Within r2SCAN meta-GGA, a free-standing (0001) slab, 1.11 nm thick, of MoP (molybdenum phosphide) (P-6m2, hexagonal) (7 atomic layers, both faces Mo-terminated, with 5.5 N atoms/nm² adsorbed in an ordered layer on the top face) is found to have a height of N above the film's highest atom of 0.93 Å and a shortest distance from adsorbed N to Mo of 1.93 Å.
A free-standing 1.04 nm thick (100) film of RuAl (Pm-3m) (7 atomic layers, both faces Al-terminated, with 5.6 N atoms/nm² adsorbed in an ordered layer on the top face) was studied in r2SCAN meta-GGA, where its height of N above the film's highest atom equals 0.62 Å and its shortest distance from adsorbed N to Al equals 1.78 Å.
A free-standing (010) slab, 0.67 nm thick, of NiSi (nickel monosilicide) (Pnma, orthorhombic) (4 atomic layers, with 3.5 N atoms/nm² adsorbed in an ordered layer on the top face) was studied in r2SCAN meta-GGA, where its height of N above the film's highest atom equals 0.39 Å, its shortest distance from adsorbed N to Si equals 1.73 Å and its shortest distance from adsorbed N to Ni equals 2.06 Å.
Within r2SCAN meta-GGA, a free-standing 1.81 nm thick (110) film of MoSi2 (I4/mmm) (8 atomic layers, with 5.6 N atoms/nm² adsorbed in an ordered layer on the top face) is found to have a height of N above the film's highest atom of 0.93 Å and a shortest distance from adsorbed N to Si of 1.72 Å.